- GaTl2LiF6 (P-3m1): r2SCAN meta-GGA electron effective mass 0.56 m_e